Computed values

TiLaNaO₄ [P4/nmm]; r²SCAN; compression modulus: 123 GPa
Ag₃BaSb₂ [C2/m]; r2SCAN+rVV10; compression modulus: 57 GPa
FeN₂O₆ [P2₁/c]; r2SCAN+U+rVV10; compression modulus: 39 GPa
CdV2F12 [P21]; r2SCAN+U+rVV10; compression modulus: 22 GPa
BiRaLiTe₃ [Cmcm]; r2SCAN+rVV10; compression modulus: 35 GPa
Rh₆AlAg₂₄GdF₄₈ [P1]; r²SCAN; compression modulus: 58 GPa
Ta₃AgS₆ [P321]; r2SCAN+rVV10; compression modulus: 67 GPa
V₇Nb₇NiAsO₃₂ [P1]; r2SCAN+U; compression modulus: 226 GPa
Sc6Mg6ReAu11Sn12 [Pm]; r²SCAN; compression modulus: 88 GPa
Sm₃BCN₄ [Imm2]; r²SCAN; compression modulus: 167 GPa
ordered ZnIn₀.₅Al₁.₅Se₄ [P-4]; r2SCAN+rVV10; compression modulus: 45 GPa
PrLiSiO₄ [I-4]; r²SCAN; compression modulus: 122 GPa
Ta₂CSe [P-3m1]; r²SCAN; compression modulus: 72 GPa
C15 Laves phase Pd₂Ba; r²SCAN; compression modulus: 82 GPa
perovskite CuSeO₃ [Pnma]; r2SCAN+U; compression modulus: 62 GPa
AlGeTe [P-3m1]; r2SCAN+D4; compression modulus: 29 GPa